{"formula": "Ca2In3", "sg": "Fdd2", "case": "(100) surface, 8.1 Å film", "xc": "r2SCAN+rVV10+SOC", "work function [eV]": 3.5}
{"formula": "PdNi2P", "sg": "Cmcm", "case": "(001) face, 9.7 Å thick", "xc": "HSE06", "work function [eV]": 4.3}
{"formula": "AsSeCl", "case": "neutral As-on-Se antisite in a sheet, 36-atom cell", "xc": "PBEsol", "work function [eV]": 5.8}
{"formula": "WAgCu", "sg": "I4mm", "case": "(100) face, 10.9 Å thick", "xc": "PBEsol", "work function [eV]": 4.5}
{"formula": "CoPtCu", "sg": "I4mm", "case": "(100) face, 4.0 Å thick", "xc": "r²SCAN", "work function [eV]": 4.7}
{"formula": "TaCo2In", "sg": "Fm-3m", "case": "(110) face, 8.6 Å thick", "xc": "mBEEF", "remark": "doubtful", "work function [eV]": 4.7}
{"formula": "Zr4SnSe10", "case": "Sc substituting for Zr (site 1 of 2) in a sheet, 25% Sc", "xc": "HSE06", "remark": "doubtful", "work function [eV]": 6.5}
{"formula": "SrLaCo", "sg": "Cmcm", "case": "(001) surface, 3.9 Å film", "xc": "HSE06", "work function [eV]": 2.4}